Formula & Space group & Theory & net spin moment [μ_B/atom] \\
\hline
ScHf$_{2}$S$_{4}$ & Amm2, orthorhombic & r2SCAN meta-GGA & 0.00 \\